Calculated properties

Within DD-RSH-CAM, indium-site barium (BaIn) in ZnInGaO4 (No. 160) is found to have a displacement of the Ba atom from the lattice site (charge +1) of 0.45 Å.